First-principles data

* intermetallic MnFe5PtCo (Amm2): r²SCAN net magnetization 2.46 μ_B/atom
* manganese hafnium zirconium sulfide Mn2HfZr2S8 (C2/m): HSE calculated energy band gap 1.30 eV